Calculated properties

PBEsol gives B2NP (Cm) (+1.5% biaxial strain in the (001) plane, other dimensions held) an average nearest-neighbor distance ⟨d_NN⟩ of 1.703 angstrom, a shortest B–X distance (X in the first shell) of 1.547 angstrom and a longest center-to-vertex distance in the B coordination polyhedron of 1.945 angstrom.

r²SCAN gives KScPb2O6 (Amm2) (at 4 GPa) a V/N of 14.7 Å3/atom.